[r²SCAN+rVV10] α-cristobalite SiO2(101) surface with a single-silanol density of 4.9 nm⁻², reaction Hf-O-H* + SiMe3(NMe2) → Hf-O-SiMe3* + HNMe2 (next cycle's ligand exchange; following O-H* + HfCl4 → O-HfCl3* + HCl and then O-HfCl3* + H2O → O-HfCl2(OH)* + HCl and then O-HfCl2(OH)* + H2O → O-HfCl(OH)2* + HCl and then O-HfCl(OH)2* + H2O → O-Hf(OH)3* + HCl; the grafted Hf is bonded to one O and one OH of the surface), 1.63 nm² cell: TS distance between the H and N atoms that become bonded = 1.04 Å, TS distance between the Si and O atoms that become bonded = 2.40 Å, R(O-H) in the transition-state geometry, bond broken = 1.76 Å, R(Si-N) in the transition-state geometry, bond broken = 1.89 Å, lower bound on the imaginary mode frequency at the first-order saddle point = 82 cm-1
[r²SCAN+rVV10] beta-Si3N4 (0001) surface, 6.0 NH2/nm² + 6.0 NH/nm², reaction N-H* + Hf(NEtMe)4 → N-Hf(NEtMe)3* + HNEtMe (first ligand exchange), 1.50 nm² cell: TS distance between the H and N atoms that become bonded = 1.28 Å, TS distance between the Hf and N atoms that become bonded = 2.39 Å, R(N-H) in the transition-state geometry, bond broken = 1.34 Å, R(Hf-N) in the transition-state geometry, bond broken = 2.22 Å, lower bound on the imaginary mode frequency at the first-order saddle point = 1232 cm-1